- Rb2MgHfO2F4 [P4/mmm]: a fit to the RPA's screening (on r²SCAN's bands) reciprocal screening length 1.42 Å⁻¹